We ran r2SCAN on Ni7AlAs2 (I4/mmm) and found that its modulus of rigidity (G) is 71.6 GPa, its elastic modulus is 190 GPa, its transverse contraction ratio is 0.33, its mass density is 7.95 g cm⁻³, its bulk modulus of elasticity is 181 GPa and its universal elastic anisotropy index is 1.0.

When Tl2AuSn3S8 (R3m) is calculated with HSE06, the calculated energy gap for one spin direction is 1.78 eV.

When Cu2AgZn6 (C2/m) is calculated with r2SCAN, the EFG tensor eigenvalue Vzz for Cu is -0.75 ×10²¹ V/m², the Cu quadrupolar asymmetry parameter ηQ is 0.83, the magnitude of e²qQ/h at the Cu site is 3.99 MHz, the max. NQR freq. (Cu) is 2.21 MHz, the EFG tensor eigenvalue Vzz for Ag is -2.28 ×10²¹ V/m² and the Ag quadrupolar asymmetry parameter ηQ is 0.72.

When KCaBr2Cl (Cmcm) is calculated with r2SCAN+rVV10, the E above hull is 0.0 meV atom⁻¹, the cohesive energy of the solid is 3.84 eV/atom and the mass density is 3.06 g cm⁻³.

We ran r2SCAN+U on RbPu2F8 (C2/m) and found that its total magnetic moment per atom is 0.82 Bohr magnetons per atom.

When CePt2B (P6_222) is calculated with r2SCAN, the Ce magnetic moment is 0.92 μ_B.

When InZrS2 (P-3m1) is calculated with r2SCAN, the CIELAB lightness is 57, the CIE 1976 a* coordinate is -4, the CIE 1976 b* coordinate is -21 and the colour coordinate C* (CIELAB) is 22.

We ran r2SCAN + SOC on K2MgCdAs2 (P-4m2) and found that its r²SCAN energy gap with spin-orbit interaction is 0.99 eV.

We ran r2SCAN on Sr2Ni4BiSb3 (P-4m2) and found that its partial DOS of Sr 4d states at EF per eV and Sr atom is 0.36, its partial DOS of Ni 3d states at EF per eV and Ni atom is 0.67, its partial DOS of Bi 6s states at EF per eV and Bi atom is 0.058, its partial DOS of Bi 6p states at EF per eV and Bi atom is 0.30, its partial DOS of Sb 5s states at EF per eV and Sb atom is 0.037 and its partial DOS of Sb 5p states at EF per eV and Sb atom is 0.43.

We ran r2SCAN+rVV10 on K3Tm2YSe6 (C2/m) (remark: 4f levels left out) and found that its E above hull is 1 meV atom⁻¹ and its mass density is 5.04 g cm⁻³.

We ran r2SCAN on Ti2NbGa3 (Cmmm) and found that its atomic volume is 15.7 Å3/atom.

We ran r2SCAN on Ac2SF4 (R-3m) and found that its atomic volume is 17.8 Å3/atom.